1. Cu (Fm-3m, no. 225), cleavage along a (100) plane doped with Mg at Cu sites, Mg coverage 3.92 atoms nm⁻² or 1 per 4 primitive 1×1 cells, no net cell charge, cleavage through a 1.79 Å interlayer gap: r2SCAN rigid separation energy (at a rigid opening of 0.25 Å) 0.226 J/m², rigid separation energy (at a rigid opening of 0.45 Å) 0.596 J/m², rigid separation energy (at a rigid opening of 0.59 Å) 0.890 J/m², rigid separation energy (at a rigid opening of 0.65 Å) 1.017 J/m², rigid separation energy (at a rigid opening of 0.9 Å) 1.523 J/m², rigid separation energy (at a rigid opening of 1.4 Å) 2.294 J/m²
2. AlSb (F-43m, no. 216), cleavage along the (110) plane, interlayer spacing 2.18 Å at the cut, mixed Al/Sb termination on both faces: r2SCAN rigid separation energy (at a rigid opening of 1.05 Å) 1.085 J/m², rigid separation energy (at a rigid opening of 1.4 Å) 1.449 J/m², rigid separation energy (at a rigid opening of 1.9 Å) 1.799 J/m², rigid separation energy (at a rigid opening of 2.6 Å) 2.026 J/m², rigid separation energy (at a rigid opening of 3.6 Å) 2.122 J/m², rigid separation energy (rigidly separated, far apart) 2.152 J/m²